Task: estimate the DFT (PBEsol) result for orthorhombic Pb3HfNb2O9 in Cmmm.
Answer: electronic density of states near the Fermi level (within about 0.4 eV) 0.317 states/eV per atom

Q: What does AM05 give for Sr2Ag5Cd5 in P-6m2 (remark: doubtful)?
A: The electronic density of states near the Fermi level (within about 0.4 eV) is 0.485 states/eV per atom.

Task: estimate the GFN1-xTB (tight binding) result for rhombohedral Si7C6Ge in R3m (remark: doubtful: the k-mesh, or the interpolation on it, may be too coarse).
Answer: electronic density of states near the Fermi level (within about 0.4 eV) 0.172 states/eV per atom

Task: estimate the DFT (PBEsol) result for trigonal Ta4CN in P-3.
Answer: electronic density of states near the Fermi level (within about 0.4 eV) 0.328 states/eV per atom and energy per atom referenced to the P312 atomic arrangement -7.946 meV atom⁻¹

Q: What does DFT (PBEsol) give for tetragonal barium ferroniobate in P4/mmm (spins ferromagnetic)?
A: The electronic density of states near the Fermi level (within about 0.4 eV) is 0.212 states/eV per atom, the near-EF spin polarization is -36.31 % and the largest single-site spin moment (m_max) is 3.251 μB.

Task: estimate the TPSS result for Ti3Mo3C4Si2 in P3m1 (+1.6% biaxial strain in the (0001) plane, other dimensions held).
Answer: electronic density of states near the Fermi level (within about 0.4 eV) 0.502 states/eV per atom

Task: estimate the DFT (PBEsol) result for trigonal TaWTi2N4 in P3m1 (+2.4% uniaxial strain along [0001], other dimensions held).
Answer: electronic density of states near the Fermi level (within about 0.4 eV) 0.409 states/eV per atom, strain energy per atom 11.99 meV atom⁻¹ and uniaxial stress (+ tensile, − compressive) 16.53 GPa

Q: What does PBE+D3(BJ) give for monoclinic W3ReS2Se6 in Pm (+1.5% biaxial strain in the (001) plane)?
A: The electronic density of states near the Fermi level (within about 0.4 eV) is 0.220 states/eV per atom, the strain energy per atom is 5.163 meV atom⁻¹ and the avg. in-plane stress (+ = tension) is 3.041 GPa.